When a surface In atom (bonded to 5 O; 1.5 Å below the adsorbate-free surface's top heavy atom) beside the adsorbed product of the step O-GaMe2* + H2O → O-GaMe(OH)* + CH4 (earlier: GaMe3 binds at O-H and loses Me as CH4) on hydroxylated (111) surface of bixbyite-type In$_{2}$O$_{3}$ with a bridging OH coverage of 3.4 nm⁻² (areal coverage of 0.56 per square nanometer) is calculated with PBEsol ΔSCF on r²SCAN+rVV10 geometries (remark: its lab check passed, but had no case like this; the product may have lower forms), the In 3d5/2 binding energy shift relative to the substrate peak is 0.50 eV.